Computed values

Compound  Space group  Case  Theory  Remark  Result
BaRu2BGe2  P4/mmm  -  GGA-PBEsol  -  density 7.728 g/cm^3; average nearest-neighbor distance 2.404 Å; a 4.157 Å; c lattice constant 6.162 Å; average of the 2 shortest interatomic distances from the Ba site 3.081 Å
Y2ZnIn3  Cm  with the lattice vectors of Ca2ZnIn3  HSE  -  density of states N(E) averaged over approximately EF ± 0.2 eV 0.451 states/eV per atom
SrZnAs  C2/m  with the lattice vectors of SrZnP  r²SCAN  -  theoretical minimum direct band gap 1.171 eV
ScHfPtPd  F-43m  -  r²SCAN  -  density 12.13 g/cm^3; average nearest-neighbor distance 2.857 Å; a 6.599 Å; average of the 8 shortest interatomic distances from the Sc site 2.857 Å
RbAlC2O6  R-3  -  r²SCAN  -  volume 12.2 Å3/atom
MnGa12  Im-3  -  GGA-PBEsol  without LO-TO splitting  highest phonon wavenumber at q = 0 (without LO–TO splitting) 205 cm-1
SrPb5Se6  C2/m  -  vdW-DF-cx  -  ΔHf -0.88 eV per atom
TiCu3Al4  P4/mmm  -  SevenNet-l3i5 (machine-learned potential)  doubtful: it relaxed to a cell whose proportions differ from the given one's by over 8%  volume 14.2 Å3/atom
ZnVAlO4  Imma  -  HSE  -  largest local magnetic moment (spin contribution) 1.652 μ_B
Fr2CuAgTiS4  C222  -2% [010] uniaxial strain  GGA-PBEsol  -  volume 25.7 Å3/atom
KLiCdO2  P3m1  -  GGA-PBEsol  -  effective mass of electrons 0.29 mₑ
BaVNiP2  I-4m2  -  PBEsol+SOC  -  density of states N(E) averaged over approximately EF ± 0.2 eV 0.434 states/eV per atom; largest local magnetic moment (spin contribution) 0.980 μ_B; magnitude of the largest atomic orbital magnetic moment 0.006 μ_B
LaCoAl5  P4/mmm  external pressure of 3 GPa  HSE  -  volume 17.8 Å3/atom
In2AlBAs4  Amm2  external pressure of 1 GPa  GGA-PBEsol  -  lowest optical phonon frequency at Γ (imaginary shown as negative) 39.87 cm-1
MgSn3O4  I4mm  -  mBJ  -  effective mass of electrons 0.38 mₑ
ScIn2YN4  R3m  -  GGA-PBEsol  -  effective mass of electrons 0.38 mₑ